LDA+SOC gives ordered Cs0.5K0.5CaP (#99) (remark: doubtful) an electron effective mass of 0.30 electron masses.

EAM (force field) predicts that TiPd2Ag4 (#12) (at 5 GPa) (remark: doubtful: it relaxed to a cell whose proportions differ from the given one's by over 8%) has a volume of 16 Å³ per atom.